ZrTaN2 (Pmc2_1) / GGA-PBEsol / ΔHf: -1.13 eV/atom
Rh2Ti (Cmmm), under biaxial strain of +1% in the (001) plane / HSE / cell volume per atom: 14.2 A^3/atom